Computed values

Within MS-PBEl, Cu4PbCa3As4F4 [I4mm] (remark: doubtful: it includes the strain energy of another functional's geometry) is found to have an energy of mixing ΔE_mix (reference states: CaCuAsF and PbCuAsF, both in space group P4/nmm) of -14.84 meV atom⁻¹.